DFT results

With rev-vdW-DF2, we obtain for the PF2 adsorbate on Rh(211) a shortest bond from adsorbate P to surface Rh of 2.20 Å and a F-P bond length within the adsorbate of 1.59 Å.